DFT results

Q: What does r2SCAN+rVV10 shifted to the HSE06 gap give for Cs$_{3}$Cu$_{2}$I$_{5}$ in Pnma?
A: The refractive index n (λ → ∞) is 1.90, the electronic dielectric constant is 3.59, the optical constant n at 589 nm is 1.95, the zero-frequency electronic birefringence Δn(0) is 0.035, the birefringence at 589 nm is 0.041 and the constringence is 23.